Task: estimate the EAM (force field) result for TaFeNi2 (P4/mmm).
Answer: θD from the mean sound velocity 378.4 K